| Crystal | Theory | Remark | Adatom adsorption energy, E_ads = E(slab+atom) − E(slab) − E(atom) [eV] |
|---|---|---|---|
| one adsorbed Zr atom on an Al(111) substrate | DFT-PBEsol | the same calculation in r2SCAN+rVV10 missed its lab check on metal adatoms | -4.856 |